{"formula": "Hf2CO", "sg": "I41/amd", "xc": "WC", "density of states N(E) averaged over approximately E_F ± 0.2 eV [states/eV per atom]": 0.288}
{"formula": "Hf2ZnGa", "sg": "P4/mmm", "xc": "HSE06", "density of states N(E) averaged over approximately E_F ± 0.2 eV [states/eV per atom]": 0.659, "average v_F [10⁵ m/s]": 3.724}
{"formula": "LaRu2RhB2", "sg": "Cmmm", "case": "constrained to the YRu2RhB2 lattice", "xc": "HSE06", "density of states N(E) averaged over approximately E_F ± 0.2 eV [states/eV per atom]": 0.286}
{"formula": "HfZrCu4", "sg": "F-43m", "xc": "r2SCAN", "density of states N(E) averaged over approximately E_F ± 0.2 eV [states/eV per atom]": 1.048}
{"formula": "TiNbCSi", "sg": "Pmm2", "xc": "HSE06", "density of states N(E) averaged over approximately E_F ± 0.2 eV [states/eV per atom]": 0.412}
{"formula": "Al3Zr (zirconium trialuminide)", "sg": "P4/mmm", "case": "constrained to the Mg3Zr lattice", "xc": "HSE06", "density of states N(E) averaged over approximately E_F ± 0.2 eV [states/eV per atom]": 0.582, "average v_F [10⁵ m/s]": 5.619}
{"formula": "PdCu4Sb", "sg": "F-43m", "xc": "r2SCAN+rVV10", "density of states N(E) averaged over approximately E_F ± 0.2 eV [states/eV per atom]": 0.383}
{"formula": "Ti2CO", "sg": "I41/amd", "xc": "LDA", "density of states N(E) averaged over approximately E_F ± 0.2 eV [states/eV per atom]": 0.389}
{"formula": "TaRh2", "sg": "Cmmm", "xc": "optB88-vdW", "density of states N(E) averaged over approximately E_F ± 0.2 eV [states/eV per atom]": 0.517}
{"formula": "Y2Fe2Ga", "sg": "Immm", "xc": "HSE06", "density of states N(E) averaged over approximately E_F ± 0.2 eV [states/eV per atom]": 0.385, "degree of spin polarisation around E_F [%]": -14.28, "largest on-site spin moment [Bohr magnetons]": 3.026}
{"formula": "Ta3HfW2", "sg": "P4/mmm", "xc": "optB88-vdW", "density of states N(E) averaged over approximately E_F ± 0.2 eV [states/eV per atom]": 1.042}
{"formula": "Nb2As", "sg": "I4/mmm", "xc": "HISS", "density of states N(E) averaged over approximately E_F ± 0.2 eV [states/eV per atom]": 0.467}
{"formula": "Ta3FeRh2", "sg": "P4/mmm", "case": "constrained to the Hf3FeRh2 lattice", "xc": "LAK", "density of states N(E) averaged over approximately E_F ± 0.2 eV [states/eV per atom]": 0.896, "degree of spin polarisation around E_F [%]": 22.80, "largest on-site spin moment [Bohr magnetons]": 2.445}
{"formula": "LaYCu2", "sg": "Fm-3m", "xc": "WC", "density of states N(E) averaged over approximately E_F ± 0.2 eV [states/eV per atom]": 0.823}
{"formula": "SrAgIn", "sg": "Imm2", "case": "under biaxial strain of -2.25% in the (001) plane, other dimensions fixed", "xc": "PBEsol", "density of states N(E) averaged over approximately E_F ± 0.2 eV [states/eV per atom]": 0.566, "strain energy per atom [meV per atom]": 9.403, "half-trace of the in-plane stress tensor (compression negative) [GPa]": -2.651}
{"formula": "In5PAs2Sb2", "sg": "C2/m", "case": "shear strain of +6.75% between the [001] and [010] directions", "xc": "MS-PBEl", "density of states N(E) averaged over approximately E_F ± 0.2 eV [states/eV per atom]": 0.478}